We ran scalar-relativistic ωB97M-V on an isolated neutral Na–Nb atom pair (lowest-energy spin-unrestricted solution found) (remark: unlike r2SCAN's) and found that its Nα − Nβ at R = 0.2 Å is 0.00, its Nα − Nβ at R = 1.1 Å is 0.00, its Nα − Nβ at R = 2 Å is 4, its Nα − Nβ at R = 2.2 Å is 4 and its Nα − Nβ at R = 2.4 Å is 4.